## BaZnAl2S5 (space group P21)
r2SCAN meta-GGA results
density: 3.17 g/cm³
cohesive energy: 4.34 eV/atom

## monoclinic Ga₃O₄ (space group P2₁/c)
r2SCAN meta-GGA results
density: 4.49 g/cm³
energy above competing phases: 107 meV/atom
cohesive energy: 4.73 eV/atom